Computed values

Compound  Symmetry  Case  Method  Remark  Result
aluminum diboride (AlB$_2$)  No. 191  ε_[0001] = +1%, uniaxial  DFT-LDA  -  cell volume per atom 8.3 Å³/atom
cadmium germanium phosphide chalcopyrite  -  -  r²SCAN  without LO-TO splitting  highest phonon wavenumber at q = 0 (without LO–TO splitting) 382 cm-1